Computed values

compound; space group; case; method; remark; result
CoAl; Pm-3m; carbon atoms inserted at random interstitial positions, c = 6.1/100 per lattice site, FM starting guess; PBEsol; not fully relaxed; electronic density of states at the Fermi energy, N(E_F) 0.48 states/(eV atom)
amorphous In-Ga oxide (In:Ga = 3:1); -; "O atom (neighbours In at 2.17 Å (which has 5 O), In at 2.19 Å (5 O), In at 2.26 Å (4 O), In at 2.32 Å (5 O); 2.41 Å from the defect) at an O vacancy (charge 0; the missing O was bonded to 3 In; nearest metals In at 1.6 Å, In at 1.8 Å, In at 2.3 Å, Ga at 3.6 Å and In at 3.8 Å), 1 eV broadening, energy scale calibrated to ZnO's measured peak"; r2SCAN with a full core hole; "not checked against measurements; a learned potential made the glass"; "peak absorption cross section at the oxygen K edge (1st peak out of 5) 1.21 Mb; maximum cross-section σ_max of O K-edge absorption peak 2 of 5 0.74 Mb; O K-edge XANES intensity at the top of peak 3 of 5 (as a cross section) 0.63 Mb; maximum cross-section of the 4th of 5 peaks in the O K-edge absorption spectrum 0.38 Mb; maximum cross-section of the 5th of 5 peaks in the O K-edge absorption spectrum 0.38 Mb"
amorphous GaZnO_x (Ga/Zn = 2/1); -; "Ga atom (bonded to 4 O; 3.48 Å from the defect) at an O vacancy holding one H (charge +1; as H on metal; the missing O was bonded to 2 Ga and 1 Zn; nearest metals Ga at 1.7 Å, Zn at 3.0 Å, Ga at 3.0 Å, Ga at 3.2 Å and Ga at 3.5 Å)"; r2SCAN; "not checked against measurements; a learned potential made the glass; includes a lasting rearrangement of the glass; without the cell's charged background, about 0.2 eV higher per unit of positive charge; with the core hole its sign may differ"; "initial-state Ga 1s core-level shift (CLS) from the mean Ga binding energy in the defect-free film -0.04 eV; initial-state contribution to the Ga 1s binding energy shift, referenced to the same atom with no defect present 0.07 eV"
dangling bond on twofold Hf-coordinated O with H added near the interface between amorphous HfO2 and a MoS2 monolayer; -; z = 1.4 Å into amorphous HfO2, with z = 0 at interface 2; HISS; "one site in one model; a lower structure may be missing; not checked against measurements"; "H binding energy at fixed charge state q = 0 (free-atom reference, positive = bound) 5.39 eV; binding energy (positive if bound) relative to a free H atom, Fermi level at the VBM of monolayer MoS2 5.06 eV; E_bind (free H atom reference, >0 = bound), E_F at midgap of single-layer MoS2 4.84 eV; binding energy (positive if bound) relative to a free H atom, Fermi level at the CBM of monolayer MoS2 3.77 eV"
the reaction Zr(CH3O)(MeCp)2(CH3)* → Zr(cyclo[C(CH2)CHCHCHCH])(CH3O)(MeCp)(CH3)* + H* on Al-terminated D023-ZrAl3(110); -; -; harmonic transition-state theory on RPBE//rev-vdW-DF2; the reactant is unbound in this method, so this means little; "base-10 logarithm of the forward reaction rate constant in s⁻¹ at 200 °C -4.4; base-10 logarithm of the forward reaction rate constant in s⁻¹ at 300 °C -1.4; base-10 logarithm of the forward reaction rate constant in s⁻¹ at 400 °C 0.7"
unsupported (10-10) nanosheet of 6 cation layers taken from the wurtzite polymorph of AlN (P6_3mc); -; 1 Ga_Al in a bare 3×2 cell of 92 Å², dopants in the first cation layer; r2SCAN+rVV10; not checked against measurements; "average effective coordination number (ECN) of gallium atoms 3.0; average bond length around gallium 1.863 Å; average atoms-in-molecules (AIM) charge on gallium 1.50 e; average change in the vectors between bonded atoms far from any dopant 0.00 Å"
gas-phase dissociative electron attachment e⁻ + S(OiPr)2 → S(OiPr) + OiPr⁻; -; -; B2GP-PLYP-D3(BJ)//ωB97X-D3(BJ); not checked against measurements; minimum energy thermochemically required for the reaction at 0 K 0.94 eV
monoclinic ZrO2; P21/c; Ti on Zr's site next to interstitial F, charge -2, spin 1/2, about C1 symmetry, nucleus: O with 1 Ti at 1.97 Å and 2 Zr at 2.06 to 2.10 Å, 1.97 Å from the atom with the most spin; HSE06; -; local p-channel spin population (PAW-sphere projection) -0.010 electrons
thermal ALD of Ni2Al3 on Al-terminated Ni2Al3(10-11) from NiCl2, then Al(CH3)2Cl, then H2; -; doses: 10 Pa for 2 s then 100 Pa for 10 s then 100 Pa for 10 s, with 5 s purges; a mean-field microkinetic model on rev-vdW-DF2 (worse than guessing on published processes); "this model missed its lab check; growth may be false or begin too cold, as the functionals may put it too far downhill; growth from the precursor alone may be false; self-limited growth, with solid C favoured; growth that counts as self-limited may still rise with the dose"; "net growth per cycle (GPC) of Al at 300 °C 4.9 atoms/nm²; net growth per cycle (GPC) of Ni at 300 °C 4.5 atoms/nm²"
ordered Hf0.5Zr0.5O2; Pc; Y–Y defect pair (Y_Hf–Y_Zr), polar orthorhombic, layer-by-layer Hf/Zr ordering on (001), defect charge -1, total spin 1/2, defect point group ≈ C1; HSE06; this charge is never the stable one; "total spin-up minus spin-down population of the Hf atoms -0.03 electrons; total spin-up minus spin-down population of the O atoms 1.04 electrons; total spin-up minus spin-down population of the Y atoms 0.00 electrons; total spin-up minus spin-down population of the Zr atoms -0.01 electrons"
m-HfO2; -; Nb–Y defect pair (Nb_Hf–Y_Hf), charge +1, spin 1/2, about C1 symmetry, nucleus: Y with 7 O at 2.16 to 2.37 Å, part of the defect, 2.37 Å from the atom with the most spin; r2SCAN on HSE06 geometries; the isotropic part lacks core polarization; "A_iso(⁸⁹Y) 2.90 MHz; axial component b of the ⁸⁹Y hyperfine tensor (where A∥ = a + 2b) -0.09 MHz"
2H-MoS2; P6_3/mmc; Ta–H defect pair (Ta_Mo–H_i), 2H polytype, at the measured lattice, charge 0, C2v symmetry, local vibrational mode: the 2nd highest of 4; r2SCAN; -; "ν_harm 1531 cm⁻¹; harmonic wavenumber with deuterium substituted for the hydrogen atom of the defect 1087 cm⁻¹"
bilayer of α-In2Se3-type Al2Te3 (fourfold side up) on α-In2Se3-type Al2Te3 (fourfold side down) in AbBcA BcAaB stacking; -; stacking written from the bottom layer up, anion sites capitalized; HSE06 on r2SCAN+rVV10 geometries; not checked against measurements; "VBM with respect to the top-side vacuum level (at 0.30 of the way from Γ to M) -4.564 eV; wavefunction weight on layer 1 from the bottom at the valence band edge E_v 50 %; wavefunction weight on layer 2 from the bottom at the valence band edge E_v 50 %; energy of the conduction band bottom at 0.87 of the Γ-to-M distance, measured from the vacuum level above -3.200 eV; layer 1 character of the conduction-band minimum (bottom layer = 1) 50 %; layer 2 character of the conduction-band minimum (bottom layer = 1) 50 %"
EtSH adsorbed on bare tetragonal SrTiO3(001), SrO-ended; -; coverage 0.83 per nm², reacted: split into C2H5S (on Sr) and H (on O), 1 S-H bond opened; HSE06-D3//r2SCAN+rVV10; "not checked against measurements; the real surface's reconstruction is left out; other products may be lower"; adsorption energy of the reacted state relative to the gas-phase molecule (negative if exothermic) -2.11 eV
van der Waals bilayer of WSSe in AbA BcB registry with the Se sides of its two Se-W-S layers facing each other; -; out-of-plane pressure of 1 GPa, stacking labeled bottom to top, anions in uppercase; LDA; not checked against measurements; "E_v vs. top-surface vacuum level -5.860 eV; conduction band minimum relative to the top vacuum level -4.503 eV"
gas-phase insertion TaH3Cp2 + SiF2 → TaH2(SiHF2)Cp2; -; -; ωB97X-D3(BJ); -; "reacting Ta-H bond length in reactant 1 1.77 Å; Mayer bond order in reactant 1 of the Ta–H bond involved in the reaction 0.92; first reactant's Hirshfeld charge on tantalum 0.25 e"